* amorphous Ga2O3 network, reaction Ga-O + H2 → Ga-H + H-O of one molecule with one Ga-O bond, initial state with the molecule next to one typical site: 1.87 Å bond, target Ga with 4 O neighbors, leaving O with 3 Ga neighbors, angles to the bond 111° and 121°: r²SCAN+rVV10 (remark: a learned potential made the glass; other bonds change too) Bader charge of the attacked Ga 1.91 e, Bader charge of the leaving O -1.29 e, Bader charge of the molecule's attacking H 0.08 e, Bader charge of the transferred H -0.10 e
* amorphous GeSe2 network, reaction Ge-Se + HF → Ge-F + H-Se of one molecule with one Ge-Se bond, lowest among the bonds of this kind examined: r²SCAN+rVV10 (remark: this method missed its lab check on reaction energies; a learned potential made the glass) reaction energy (from the free gas and the empty glass, negative if favourable) -0.30 eV
* gas-phase dissociative electron attachment e⁻ + AsMe2(SiMe3) → AsMe2⁻ + SiMe3: r²SCAN-D4//ωB97X-D3(BJ) (remark: not checked against measurements) thermochemical threshold energy at 0 K 2.08 eV
* FeAl (Pm-3m), (111) surface, 16.4 Å slab, relaxed in the 1×1 cell, cut between atomic planes 0.82 Å apart, with Fe outermost on one side and Al on the other, on the side cut with Al outermost, for the Al atom 1.62 Å below the outermost atom: r2SCAN meta-GGA (remark: a lower, probably false magnetic state was set aside) outward displacement from the bulk site -0.02 Å, lateral displacement from the bulk site 0.00 Å, Bader charge 1.83 e, shortest Al-Fe distance 2.439 Å